Simulation summary

Crystal, Space group, System, Theory, Remark, Result
Ru, -, "diffusion of the Cu_{Ru}-Va_{Ru} complex, path: the lowest for long-range travel", PBEsol, this method missed its lab check, "diffusion barrier at -1.5% volume change under isotropic (hydrostatic) strain 2.167 eV; diffusion barrier at +1.5% volume change under isotropic (hydrostatic) strain 2.064 eV; migration energy at -2% biaxial strain in the (001) plane 2.170 eV; migration energy at +2% biaxial strain in the (001) plane 1.983 eV; diffusion barrier for the most favourable orientation under uniaxial [100] loading, strain -1% 2.090 eV; diffusion barrier for the most favourable orientation under uniaxial [100] loading, strain +1% 2.087 eV"
an isolated pair of neutral Re and Pb atoms, -, "lowest electronic state found, relative to the separate atoms", scalar-relativistic ωB97M-V, not checked against measurements, potential energy of interaction with the atoms 0.45 Å apart 8063.0 eV; potential energy of interaction with the atoms 0.5 Å apart 5592.1 eV; potential energy of interaction with the atoms 0.6 Å apart 2894.9 eV; potential energy of interaction with the atoms 0.7 Å apart 1616.5 eV; potential energy of interaction with the atoms 0.8 Å apart 943.5 eV; potential energy of interaction with the atoms 0.9 Å apart 570.6 eV
Ge2NiSr, #63, r2SCAN-optimized geometry with lattice parameters c < a < b, LAK + Boltzmann transport with a constant mean free path, the same calculation in r2SCAN missed its lab check; so anisotropic that a polycrystal's value can lie far from the mean, apparent carrier density 1/(e·abs(⟨RH⟩)) at 295 K 9.44 ×10²² cm⁻³; μH/λ at 295 K (mean free path λ in nm) 0.472 cm² V⁻¹ s⁻¹
bare Ir(111) surface, -, "surface Ir atom (bonded to 9 Ir, and to O of the adsorbate; level with the adsorbate-free surface's top heavy atom) beside intact adsorbed MoOCl4, surface coverage 0.98 nm⁻²", PBEsol ΔSCF on r²SCAN+rVV10 geometries, "its lab check passed, but had no case like this; partly dissociated, with a bond stretched by over 18%; at best metastable, as a reacted form is lower", "binding energy of the Ir 4f7/2 photoemission line (zero at the Fermi level, calibrated using one measured line) 60.76 eV; EB(Ir 4f7/2) − EB(substrate Ir 4f7/2) -0.05 eV"
solid Ga2(C7H17N2)2H4 (C7H17N2 has SMILES CN(C)CC(C)(C)C[NH-]), -, 2 formula units per primitive cell of the P21/c molecular crystal, rev-vdW-DF2, -, average Ga–N bond length 2.015 Å; shortest intermolecular H···H distance 2.23 Å; closest intermolecular C···H contact 3.06 Å; shortest intermolecular C···C distance 3.79 Å; shortest intermolecular Ga···Ga distance 3.93 Å
rearranged NH2/NH-functionalized a-Si3N4 surface, -, "one impact of a neutral 25 eV Ar atom, incident along the normal, on a line that passes 1.32 Å from N 3.1 Å below the top and 1.86 Å from N 2.8 Å below the top, slab at 0 K, depths below the host's highest atom, negative above it", r²SCAN molecular dynamics, "one trajectory, not a mean; a learned potential made the glass", potential energy change at 35.3 fs 13.90 eV; potential energy change at 53.1 fs 12.94 eV; potential energy change at 82.7 fs 10.05 eV; potential energy change at 112.5 fs 10.65 eV; potential energy change at 143.8 fs 8.45 eV; potential energy change at 175 fs 7.41 eV
InGaZnO4 with an amorphous structure, -, "O atom (bonded to 2 Ga and 1 Zn; 2.78 Å from the defect) at an O vacancy holding one H (charge +1; as H on metal; the missing O was bonded to 2 Ga and 1 Zn; nearest metals Ga at 1.8 Å, Zn at 2.0 Å, Ga at 2.8 Å, Zn at 3.2 Å and In at 3.3 Å)", LAK on r²SCAN geometries, such values missed their lab check; a learned potential made the glass, ¹⁷O quadrupolar coupling constant C_Q 4.72 MHz
monoclinic (P21/c) Hf0.5Zr0.5O2 with N on 6.25% of the anion sites and compensating vacancies on 3.12% of the O sites, -, "stress-free, one quasi-random Hf16Zr16O58N4 cell", r²SCAN+rVV10, -, β 99.6 °; volume per cation site 34.89 Å³
GaN in the NaCl (B1) structure containing 25% zinc and 25% silicon on the metal sites, -, "zero pressure, one Ga24Zn12Si12N48 SQS", PBEsol, the same calculation in r2SCAN+rVV10 missed its lab check, ΔE vs. wurtzite (B4) 735.1 meV per formula unit
InP, -, calcium dopant on an indium site, r²SCAN+rVV10, -, minimum Ca–P interatomic distance in charge state 0 2.71 Å; Ca dopant offset from the lattice site at q = 0 0.48 Å; minimum Ca–P interatomic distance in charge state -1 2.68 Å; Ca dopant offset from the lattice site at q = -1 0.16 Å
"fluorinated α-Al2O3(0001), with 15.3 bridging F per nm², after adsorbing 4.4 HF per nm²", -, "removal of one surface atom as H2O(g), 1.37 nm² cell", RPBE//r²SCAN+rVV10, "not checked against measurements; a rebuilt layer, which a real surface needn't reach; an upper bound", "energy cost of removal at the easiest site found, with any ligands abstracted from the surface 0.85 eV"
the reaction N2H4* → 2 NH2* on Rh(111) precovered with 1.3 acac per nm², -, "1.57 nm² cell, acac: acetylacetonate", harmonic transition-state theory on RPBE//rev-vdW-DF2, -, "log10 k_fwd (s⁻¹) at 200 °C 9.5; log10 k_fwd (s⁻¹) at 300 °C 10.2; log10 k_fwd (s⁻¹) at 400 °C 10.8; common logarithm of the rate constant of the back reaction in s⁻¹ per site, at 300 °C and unit coverages 0.3"
Ge3LuNi, #65, r2SCAN-optimized geometry with lattice parameters c < a < b, r²SCAN+SOC, -, areal ballistic conductance for transport normal to the (111) plane 0.407 ×10¹⁵ S/m²
w-ZnO:Cd with Cd at 50% of cation sites, -, "unstressed single-domain crystal, disorder represented by a single Zn24Cd24O48 quasirandom cell", r²SCAN+rVV10, "the gap is narrow, which makes responses unsure", "piezoelectric tensor component e33 at fixed internal coordinates -0.64 C/m2; e33, ionic part 2.27 C/m2; unrelaxed-ion elastic constant C33 252 GPa"
dissociation of adsorbed HN(CH3)2 into adsorbed CH3NHCH2 and H on Cu(111), -, -, optB88-vdW//rev-vdW-DF2, the same calculation in rev-vdW-DF2 missed its lab check, Ea from the adsorbed reactant 1.36 eV; TS energy vs. gas-phase reactant 0.43 eV
gallium- and fluorine-doped tetragonal ZrO2 (space group P42/nmc) with Ga on 12.5% of the cation sites and F on 6.25% of the anion sites, -, "zero pressure, one Zr28Ga4O60F4 SQS", HSE06 on r²SCAN+rVV10 geometries, not checked against measurements, calculated energy gap (counting any defect levels) 5.71 eV
"one Ru atom on free-standing monolayer 1H-MoS2 with one S vacancy in the upper face, at 6% biaxial tension", -, -, rev-vdW-DF2 on r²SCAN+rVV10 geometries, the same calculation in r2SCAN+rVV10 missed its lab check, "maximum binding energy over all sites, relative to the free atom (positive = bound) 6.09 eV; ΔETS for atom permeation, referenced to the gas-phase atom -4.75 eV; ΔE at the most stable site, relative to an adatom on the defect-free sheet -2.56 eV; energy at the through-sheet saddle point with respect to an adatom on the defect-free sheet -1.23 eV"
α-cristobalite SiO2(101) with a single-silanol density of 4.9 nm⁻², -, "band of the bend of OH bonded to Si (mixed with the motion of the slab's own bonds; Si-O stretch of OH bonded to Si; the higher in wavenumber of 2 such; 4 modes per cell) at the reacting site before the step O-H* + Hf(OMe)4 → O-Hf(OMe)3* + MeOH, computational cell 1.6 nm² in area", PBEsol, such values missed their lab check in r2SCAN+rVV10, intensity-weighted centroid of the harmonic frequencies 979 cm⁻¹
dissociative electron attachment to gas-phase La(SH)2 producing La(SH)⁻ and SH, -, -, ωB97M-V//ωB97X-D3(BJ), not checked against measurements, thermodynamic energy threshold E_thr at 0 K 2.92 eV
bixbyite In2O3, Ia-3, "Li on In's site, charge -1, spin 1/2, on the In site with 6 O at a mean 2.19 Å, about C1 symmetry, nucleus: In with 6 O at 2.13 to 2.28 Å, 4.77 Å from the atom with the most spin", PBEsol on HSE06 geometries, this charge is never the stable one, quadrupolar coupling constant CQ of ¹¹⁵In -93.0 MHz; atomic spin population (Voronoi partitioning) 0.002 electrons
wurtzite-structure GaN containing 8.33 at.% calcium and 8.33 at.% zirconium relative to total cations, -, "(0001) film, biaxial strain ε = -2%, one Ga40Ca4Zr4N48 quasirandom cell, no domain walls", LDA, not checked against measurements, C11 319 GPa; C12 158 GPa; C13 123 GPa; C33 337 GPa; C44 70 GPa
isolated neutral Na–Sb atom pair, -, "lowest-lying state found, measured from the free-atom dissociation limit", scalar-relativistic Hartree-Fock, not checked against measurements, potential energy of interaction with the atoms 1.1 Å apart 65.22 eV; potential energy of interaction with the atoms 1.2 Å apart 43.38 eV; potential energy of interaction with the atoms 1.3 Å apart 29.82 eV; potential energy of interaction with the atoms 1.4 Å apart 21.18 eV; potential energy of interaction with the atoms 1.5 Å apart 15.50 eV; potential energy of interaction with the atoms 1.6 Å apart 11.47 eV
AlN(0001) slab in which three of every four top aluminum atoms carry NH2 and the fourth carries NH3, -, "pyridine adsorbed, 1.00 nm² of surface per supercell", r²SCAN+rVV10, the polar slab has an unscreened field, "difference in cell dipole moment, after minus before adsorption (positive if its positive end points outward) -0.06 e Å; zero-point vibrational energy correction to E_ads 0.02 eV; harmonic entropy change of adsorption, ΔS_ads(250 °C, 1 bar) -146 J/(mol K)"
Ga-doped tetragonal (P42/nmc) Hf0.5Zr0.5O2 with Ga on 6.25% of cation sites and compensating vacancies on 1.56% of O sites, -, "zero pressure, one Hf15Zr15Ga2O63 SQS", HSE06, "not checked against measurements; the tetragonal cell is distorted, and is tetragonal only on average", average ion-clamped dielectric constant ε∞ 4.52
interface-adjacent O vacancy for o-Hf0.5Zr0.5O2(100) on a-SiO2, -, "0.3 Å into the orthorhombic Hf0.5Zr0.5O2 from interface 1, total charge 0, reaction: the O vacancy + H2 → 2 H on its cations", r²SCAN+rVV10, one path at one site in one model; the bonds that change differ from those named; the reactants have a lower arrangement; not checked against measurements, forward reaction barrier 0.89 eV; energy of the final state relative to the initial state -0.81 eV
a-Ta2O5 slab with 4.7 surface OH per nm², -, "ethanol adsorbed, in-plane cell area 1.27 nm², pressure of the gas 10 Pa", transition-state theory on ωB97M-V//r²SCAN+rVV10, not checked against measurements; one patch of a glass that a learned potential made; the slab has a lower form, "log10 of the equilibrium fractional coverage of the molecular (non-dissociated) precursor state at 250 °C, ignoring its reactions -1.7"
gas-phase dissociative ionization e⁻ + HfCl4(thf) → HfCl3(thf) + Cl⁺ + 2 e⁻, -, thf: tetrahydrofuran, PBE0-D3(BJ)//ωB97X-D3(BJ), not checked against measurements, thermodynamic energy threshold E_thr at 0 K 18.08 eV
B2* dissociation into 2 B* on the Al/Rh-terminated RhAl(110) surface, -, -, harmonic transition-state theory on r²SCAN+rVV10//rev-vdW-DF2, "the same calculation in rev-vdW-DF2 missed its lab check on barriers; the barrier may be too low, as DFT didn't follow the whole path", "log10 k_fwd (s⁻¹) at 200 °C 4.8; log10 k_fwd (s⁻¹) at 300 °C 6.2; log10 k_fwd (s⁻¹) at 400 °C 7.2; common logarithm of the rate constant of the back reaction in s⁻¹ per site, at 300 °C and unit coverages 0.7"
gaseous IrF2(OH)⁻, -, "doublet, anion of: difluoro(hydroxo)iridium", ωB97X-D3(BJ), -, zero-point energy 0.466 eV; lowest vibrational frequency in the harmonic approximation 122 cm⁻¹; ω_max (harmonic) 3779 cm⁻¹
wurtzite Zn0.67Mg0.33O with Sr on 8.33% of the cation sites, -, "stress-free, one quasi-random Zn28Mg16Sr4O48 cell", HSE06, not checked against measurements, kt^2 13.5 %
Cu5 adsorbed on single-layer 1T-SnS2, -, most stable three-dimensional or standing geometry, r²SCAN+rVV10, -, d_min(Cu-Cu) in the cluster 2.32 Å; minimum distance to surface S atoms 2.23 Å; Bader net charge on the supported cluster (positive = electron-deficient) 1.58 e; Hirshfeld-partitioned net spin moment on the supported cluster 0.0 μ_B; cluster–substrate binding energy excluding the relaxation of the detached cluster (positive = bound) 6.95 eV
bilayer of WSSe (Se-W-S from the bottom) on WSSe (S-W-Se from the bottom) midway between AbA BaB and AbA CbC stacking, -, "stacking notation starts at the bottom, capitals mark anions", LDA, not checked against measurements, energy difference ΔE with respect to the AbA BaB stacking order 34.46 meV per unit cell; van der Waals gap (distance between facing atomic planes) 3.310 Å